Computed values

formula; space group; case; functional; result
Ga4AlP2As3; R3m; -; SevenNet-l3i5 (machine-learned potential); enthalpy of formation -0.4 eV atom⁻¹
ordered Sr₀.₅Ca₀.₅Cd; Fm-3m, cubic; fixed SrCaAg₂ cell; optPBE-vdW; lowest ω_opt(Γ) (< 0 if imaginary) 73.25 cm⁻¹